Task: estimate the r2SCAN result for SrTiP2O8 in C2/c, no. 15.
Answer: formation energy per atom -3.01 eV atom⁻¹